Task: estimate the rev-vdW-DF2 result for an ordered monolayer of the alcohol C12H26O (R-OH → RO* + ½ H2, R = dodecyl) on bare (111)-oriented platinum surface (3.75 molecules per nm², 1 per cell).
Answer: number of gauche torsions along the tails, Ng 0 per cell, average number of bonds formed with the substrate 1 per molecule and adsorbate–surface O–Pt bond length 2.00 Å

Task: estimate the rev-vdW-DF2 result for an ordered monolayer of the phosphonic acid C8H19O3P (R-PO(OH)2 → RPO3* + H2, R = octyl) on bare NiAl(110) (3.46 molecules per nm², 2 per cell) (remark: the molecules pull a cation off the surface, and may etch it).
Answer: number of gauche torsions along the tails, Ng 0 per cell, average number of bonds formed with the substrate 4 per molecule, average O–Al bond length (molecule–surface) 1.89 Å and adsorbate–surface O–Ni bond length 2.28 Å

Task: estimate the rev-vdW-DF2 result for an ordered monolayer of the sulfonic acid C12H26O3S (R-SO3H → RSO3* + H*, R = dodecyl, H* on a surface anion) on bare rutile SnO2(110) (3.11 molecules per nm², 2 per cell) (remark: sensitive to the slab's thickness).
Answer: number of gauche torsions along the tails, Ng 0 per cell, average number of bonds formed with the substrate 1.5 per molecule and average O–Sn bond length (molecule–surface) 2.17 Å

Q: What does rev-vdW-DF2 give for an ordered monolayer of the phosphonic acid C12H24F3O3P (R-PO(OH)2 → RPO3H* + H*, R = 12,12,12-trifluorododecyl, H* on a surface anion) on adsorbate-free GaN(10-10) (2.43 molecules per nm², 2 per cell) (remark: protons moved, so the layer isn't quite the equation's product)?
A: The number of gauche torsions along the tails, Ng is 0 per cell, the average number of bonds formed with the substrate is 2 per molecule and the average O–Ga bond length (molecule–surface) is 1.85 Å.

Q: What does rev-vdW-DF2 give for an ordered monolayer of the alcohol C4H10O (R-OH → RO* + H*, R = butyl, H* on a surface anion) on clean rutile TiO2 (110) surface (5.23 molecules per nm², 2 per cell) (remark: sensitive to the slab's thickness; not every molecule is bonded to the surface; protons moved, so the layer isn't quite the equation's product)?
A: The number of gauche torsions along the tails, Ng is 0 per cell, the average number of bonds formed with the substrate is 0.5 per molecule and the adsorbate–surface O–Ti bond length is 1.86 Å.

Task: estimate the rev-vdW-DF2 result for an ordered monolayer of the silanetriol C4H12O3Si (O-H* + R-Si(OH)3 → O-Si(OH)2R* + H2O, R = butyl) on Si(111), with one OH on each top Si atom (3.13 molecules per nm², 2 per cell) (remark: the silanes aren't cross-linked).
Answer: number of gauche torsions along the tails, Ng 0 per cell, average number of bonds formed with the substrate 1 per molecule and average Si–O bond length (molecule–surface) 1.67 Å

Task: estimate the rev-vdW-DF2 result for an ordered monolayer of the aminosilane C15H35NOSi (O-H* + R-SiMe2(NMe2) → O-SiMe2R* + HNMe2, R = 11-hydroxyundecyl) on OH-terminated 4H-SiC(0001), one OH per outermost Si atom (2.44 molecules per nm², 1 per cell) (remark: on the hexagonally stacked one of this polytype's two terraces).
Answer: number of gauche torsions along the tails, Ng 0 per cell, average number of bonds formed with the substrate 1 per molecule and adsorbate–surface Si–O bond length 1.68 Å

Q: What does rev-vdW-DF2 give for an ordered monolayer of the phosphonic acid C12H27O3P (R-PO(OH)2 → RPO3H* + ½ H2, R = dodecyl) on bare (110)-oriented niobium surface (3.72 molecules per nm², 2 per cell)?
A: The number of gauche torsions along the tails, Ng is 0 per cell, the average number of bonds formed with the substrate is 3 per molecule and the average O–Nb bond length (molecule–surface) is 2.26 Å.

Q: What does rev-vdW-DF2 give for an ordered monolayer of the amine C18H39N (R-NH2 → RNH2*, R = octadecyl) on bare (110)-oriented tantalum surface (3.72 molecules per nm², 2 per cell)?
A: The number of gauche torsions along the tails, Ng is 0 per cell, the average number of bonds formed with the substrate is 1 per molecule and the average N–Ta bond length (molecule–surface) is 2.33 Å.

Task: estimate the rev-vdW-DF2 result for an ordered monolayer of the thiol C18H38S (R-SH → RS* + H*, R = octadecyl, H* on a surface anion) on adsorbate-free MgO(100) (3.25 molecules per nm², 2 per cell) (remark: protons moved, so the layer isn't quite the equation's product).
Answer: number of gauche torsions along the tails, Ng 0 per cell, average number of bonds formed with the substrate 1 per molecule and average S–Mg bond length (molecule–surface) 2.69 Å

Task: estimate the rev-vdW-DF2 result for an ordered monolayer of the alcohol C10H5F17O (R-OH → RO* + ½ H2, R = 1H,1H,2H,2H-perfluorodecyl) on bare (111)-oriented iridium surface (2.62 molecules per nm², 1 per cell).
Answer: number of gauche torsions along the tails, Ng 0 per cell, average number of bonds formed with the substrate 2 per molecule and average O–Ir bond length (molecule–surface) 2.17 Å

Task: estimate the rev-vdW-DF2 result for an ordered monolayer of the sulfonic acid C18H38O3S (R-SO3H → RSO3* + ½ H2, R = octadecyl) on adsorbate-free RuAl(110) (3.99 molecules per nm², 1 per cell) (remark: r2SCAN+rVV10's magnetism here may be an artefact).
Answer: number of gauche torsions along the tails, Ng 0 per cell, average number of bonds formed with the substrate 2 per molecule and average O–Ru bond length (molecule–surface) 2.13 Å

Task: estimate the rev-vdW-DF2 result for an ordered monolayer of the alcohol C4H10O (R-OH → RO* + ½ H2, R = butyl) on bare TiN(100) (3.74 molecules per nm², 1 per cell).
Answer: number of gauche torsions along the tails, Ng 0 per cell, average number of bonds formed with the substrate 1 per molecule and adsorbate–surface O–Ti bond length 1.84 Å

Q: What does rev-vdW-DF2 give for an ordered monolayer of the alkene C13H24 (Ge-H* + R-CH=CH2 → Ge-CH2CH2R*, R = undec-10-enyl) on H-passivated Ge(100)-2×1 surface with H–Ge–Ge–H dimers (3.13 molecules per nm², 1 per cell)?
A: The number of gauche torsions along the tails, Ng is 0 per cell, the average number of bonds formed with the substrate is 1 per molecule and the adsorbate–surface C–Ge bond length is 2.00 Å.

Task: estimate the rev-vdW-DF2 result for an ordered monolayer of the sulfonic acid C8H18O3S (R-SO3H → RSO3* + ½ H2, R = octyl) on bare (111)-oriented silver surface (3.47 molecules per nm², 1 per cell).
Answer: number of gauche torsions along the tails, Ng 0 per cell, average number of bonds formed with the substrate 3 per molecule and average O–Ag bond length (molecule–surface) 2.36 Å

Task: estimate the rev-vdW-DF2 result for an ordered monolayer of the thiol C8H18S (R-SH → RS* + ½ H2, R = octyl) on bare CoSi2(111), ending in a Si-Co-Si trilayer (4.1 molecules per nm², 2 per cell).
Answer: number of gauche torsions along the tails, Ng 0 per cell, average number of bonds formed with the substrate 2 per molecule, average S–Si bond length (molecule–surface) 2.22 Å and average S–Co bond length (molecule–surface) 2.33 Å